Computed values

| Compound | Space group | Method | Remark | E_form [eV atom⁻¹] | expt. |
|---|---|---|---|---|---|
| Cd1 In1 La1 Y1 | F4̄3m | rev-vdW-DF2 | - | -0.5 | - |
| As1 Be1 K1 | P6̄m2 | MACE-MPA-0 (machine-learned potential) | - | -0.4 | - |
| ordered Cs₀.₆Li₀.₄I | Imm2 | DFT-r2SCAN | - | -1.7 | - |
| Fe1 Ga1 Si1 | F4̄3m | DFT-r2SCAN | doubtful: a missing or small moment may come from starting with too little spin, or none | 0.1 | - |
| In2 Rh1 Zn1 | P4/mmm | r²SCAN+rVV10+SOC | - | -0.1 | - |
| Br6 In1 Se1 Tl1 | I4̄ | TM | - | -0.6 | - |
| chalcopyrite CdGeP2 | I-42d | PBEsol+D3 | - | -0.1 | formation enthalpy = -97.2 kJ/mol |
| K1 Mg1 Sb1 | P4/nmm | DFT-PBEsol | - | -0.6 | - |